DFT results

- ordered RuCl2.5I0.5 (space group Amm2), Sn atom occupying a Ru lattice site (SnRu), substituted fraction x = 1/8: rVV10 density of electronic states g(E) within roughly 0.4 eV on either side of the Fermi level 0.773 states/eV per atom
- MoHf2SnS8 (space group C2/m), neutral Sn antisite on the Hf site (SnHf), 24-atom simulation cell: HSE density of electronic states g(E) within roughly 0.4 eV on either side of the Fermi level 0.229 states/eV per atom
- In3Ag3Ni4 (space group P-3m1), neutral Ni vacancy (VNi) (site 2 of 2), 30-atom simulation cell: r2SCAN+rVV10 density of electronic states g(E) within roughly 0.4 eV on either side of the Fermi level 0.542 states/eV per atom
- CoPt6Sn (space group P4/mmm), neutral Pt-on-Co antisite, 32-atom cell: r²SCAN density of electronic states g(E) within roughly 0.4 eV on either side of the Fermi level 0.810 states/eV per atom, spin polarisation near the Fermi level -0.16 %, maximum local spin moment 2.412 μB
- NiCoMo2Si2 (space group R3m): HISS (remark: doubtful: the k-mesh, or the interpolation on it, may be too coarse) density of electronic states g(E) within roughly 0.4 eV on either side of the Fermi level 0.614 states/eV per atom
- Mg3CaBa2 (space group P4/mmm), Sr atom occupying a Ca lattice site (SrCa), substituted fraction x = 1/4: HSE density of electronic states g(E) within roughly 0.4 eV on either side of the Fermi level 0.807 states/eV per atom
- TaTiBa2O6 (space group Fm-3m), W atom occupying a Ta lattice site (WTa), substituted fraction x = 1/4: LDA density of electronic states g(E) within roughly 0.4 eV on either side of the Fermi level 0.238 states/eV per atom
- Al5W (space group P-1): HSE density of electronic states g(E) within roughly 0.4 eV on either side of the Fermi level 0.219 states/eV per atom
- Rh5FeTi2B2 (space group P4/mbm), neutral B antisite on the Fe site (BFe), 40-atom simulation cell: r²SCAN density of electronic states g(E) within roughly 0.4 eV on either side of the Fermi level 0.599 states/eV per atom, spin polarisation near the Fermi level -33.31 %, total magnetization of the cell 9.679 μB, maximum local spin moment 3.454 μB
- Al2PtCo2Mo3 (space group Pm), neutral Al antisite on the Pt site (AlPt), 32-atom simulation cell: HSE density of electronic states g(E) within roughly 0.4 eV on either side of the Fermi level 0.391 states/eV per atom, spin polarisation near the Fermi level 5.40 %, total magnetization of the cell 17.47 μB, maximum local spin moment 2.124 μB
- CoNbTa (space group Fmmm): BEEF-vdW density of electronic states g(E) within roughly 0.4 eV on either side of the Fermi level 1.007 states/eV per atom
- La5Ge2Te (space group Fmmm), neutral Te vacancy, 32-atom cell: BEEF-vdW density of electronic states g(E) within roughly 0.4 eV on either side of the Fermi level 1.154 states/eV per atom
- In4Ag2Au3 (space group P3m1), neutral In antisite on the Ag site (InAg) (10-fold site), 36-atom simulation cell: r²SCAN density of electronic states g(E) within roughly 0.4 eV on either side of the Fermi level 0.329 states/eV per atom
- La3YZn3Ga (space group R3m): GGA-PBEsol density of electronic states g(E) within roughly 0.4 eV on either side of the Fermi level 0.902 states/eV per atom, G_VRH 28.75 GPa, VRH Young's modulus 73.67 GPa, max. Γ phonon freq. (computed cell) 137.0 cm⁻¹, mixing energy relative to La4Zn3Ga and Y4Zn3Ga in the R-3m structure 13.32 meV/atom, Poisson's ratio ν_H in the Hill approximation 0.281
- Bi3Ba7O2 (space group I4/mmm), neutral Ba vacancy (VBa) (site 2 of 3), 24-atom simulation cell: r2SCAN+SOC density of electronic states g(E) within roughly 0.4 eV on either side of the Fermi level 0.046 states/eV per atom
- AlAgY (space group P-6m2): r²SCAN density of electronic states g(E) within roughly 0.4 eV on either side of the Fermi level 0.518 states/eV per atom
- Mo4CrTaC4 (space group P2/m): r2SCAN+rVV10 density of electronic states g(E) within roughly 0.4 eV on either side of the Fermi level 0.550 states/eV per atom, spin polarisation near the Fermi level 12.20 %, maximum local spin moment 2.106 μB, mixing energy relative to TaMo2C2 and CrMo2C2 in the R-3m structure 16.04 meV/atom
- Pt4ThLaSi4 (space group C2/m), As atom occupying a Si lattice site (AsSi) (site 2 of 2), substituted fraction x = 1/12: r2SCAN+SOC density of electronic states g(E) within roughly 0.4 eV on either side of the Fermi level 0.378 states/eV per atom
- ordered Hf0.5Ti0.5Zr4In (space group C2/m): WC density of electronic states g(E) within roughly 0.4 eV on either side of the Fermi level 1.252 states/eV per atom
- Sn3AlZr5 (space group P63/mcm): r2SCAN+SOC density of electronic states g(E) within roughly 0.4 eV on either side of the Fermi level 0.620 states/eV per atom
- 1T-titanium(IV) telluride: r2SCAN+rVV10 density of electronic states g(E) within roughly 0.4 eV on either side of the Fermi level 0.459 states/eV per atom
- Mo3TaSe7Te (space group P1): GAM density of electronic states g(E) within roughly 0.4 eV on either side of the Fermi level 0.361 states/eV per atom
- Ca5GaGe2 (space group I4/mcm): mBEEF (remark: doubtful: the average over energy may be far from the value at the Fermi level itself, and can even change the other way) density of electronic states g(E) within roughly 0.4 eV on either side of the Fermi level 0.580 states/eV per atom
- GaNi2Sc3 (space group P4/mmm), Mn atom occupying a Ni lattice site (MnNi), substituted fraction x = 1/8: HSE density of electronic states g(E) within roughly 0.4 eV on either side of the Fermi level 0.445 states/eV per atom